formula & case & method & remark & oxygen-17 quadrupolar coupling C_Q [MHz] \\
\hline
amorphous InGaZnO4 quenched at 270 K/ps & O atom (bonded to 1 In, 1 Ga and 1 Zn; to 1 In, 1 Ga and 2 Zn without the defect; 3.05 Å from the defect) at an O vacancy (charge +2; the missing O was bonded to 1 In and 2 Zn; nearest metals Zn at 1.9 Å, Zn at 2.3 Å, In at 2.4 Å, Zn at 3.3 Å and In at 3.3 Å) & HSE06 on r²SCAN geometries & such values missed their lab check; a learned potential made the glass & -5.36 \\